formula; system; functional; remark; gallium 2p3/2 ionisation energy referred to the adsorbate-free surface's vacuum level after calibration against a single measured line [eV]
bare amorphous InGaZnO4; "surface Ga atom (bonded to 4 O, and to N of the adsorbate; 2.0 Å below the adsorbate-free surface's top heavy atom) beside intact adsorbed In(NMe2)3, coverage 0.86 per nm²"; r2SCAN ΔSCF on r2SCAN+rVV10 geometries; "its lab check passed, but had no case like this; one small patch, and a learned potential made the glass; its calibration, in a metal, may not carry over"; 1123.16